Calculated properties

the VWTaC3(11-20) surface (space group No. 156) (4.6 Å slab) was studied in SG4, where its DOS within ~0.2 eV of E_F equals 0.610 states/eV per atom.
Neutral H_i in body-centered tetragonal niobium dioxide (space group No. 88) (48-atom supercell, O-rich conditions) was studied in r2SCAN meta-GGA, where its formation enthalpy equals 0.9 eV.